With PET-MAD-S 1.6 (machine-learned potential), we obtain for wurtzite BeTe a formation energy of -0.46 eV/atom.
Calculations on Au₃PSSe₃ (Cm, monoclinic) with GGA-PBEsol yield a formation energy of 0.05 eV/atom.
Calculations on Cs₂CaMgF₆ (Fm-3m, cubic) with r2SCAN meta-GGA yield a formation energy of -3.62 eV/atom.
Calculations on Mg₂NbRh₄In (P4/mmm, tetragonal) with HSE06 hybrid DFT (remark: doubtful: it includes the strain energy of another functional's geometry) yield a formation energy of -0.77 eV/atom.
Calculations on SiGe₃ (R3m, rhombohedral) with HSE06 hybrid DFT yield a formation energy of 0.01 eV/atom.
Calculations on In₃PAs₂ (P3m1, trigonal) with GGA-PBEsol yield a formation energy of -0.20 eV/atom.
Calculations on La3Au3Bi2SbH3 (R3) with rMS-RPBEl yield a formation energy of -0.68 eV/atom.
With r2SCAN meta-GGA, we obtain for CoB₂ (Pmmn, orthorhombic) a formation energy of -0.05 eV/atom.
With r2SCAN meta-GGA, we obtain for NaICl₂ (P6₃/mmc, hexagonal) a formation energy of -1.19 eV/atom.
Calculations on NaRbBi₂S₄ (C2, monoclinic) with optB86b-vdW (remark: doubtful: it includes the strain energy of another functional's geometry) yield a formation energy of -0.81 eV/atom.
With GGA-PBEsol, we obtain for TaNb2HfN4 (Pmm2) a formation energy of -1.36 eV/atom.
Calculations on TiTaMoRu (P4mm, tetragonal) with PBEsol+SOC (remark: doubtful: it includes the strain energy of another functional's geometry) yield a formation energy of -0.37 eV/atom.